Calculated properties

SnSiGe2 (Pmm2), at 3 GPa; PBEsol; V/N: 24 Å³ per atom
Mg3ZnTe4 (R-3m); PBEsol; electronic density of states near the Fermi level (within about 0.2 eV): 0.205 states/eV per atom
HgB2C8N8 (No. 164); HSE06+D3(BJ); bulk modulus K: 17 GPa
WAlGaO6 (No. 163); BEEF-vdW; E_f: -2.2 eV per atom
AlRb2H5 (No. 123); HSE06; Debye temperature from elastic constants: 314.1 K
InGaSSe (P3m1), -1.5% biaxial strain in the (0001) plane; rev-vdW-DF2; energy relative to the unstrained structure: 3.494 meV/atom; average in-plane stress (σxx + σyy)/2 (tensile > 0): -1.375 GPa
Au5Pt3 (No. 166); PBEsol (remark: doubtful: two programs disagree under PBEsol); V/N: 16 Å³ per atom
Cu3Ti2Ca (No. 123); PBEsol; lowest optical-branch frequency at the BZ center (negative for an imaginary mode): 85.15 1/cm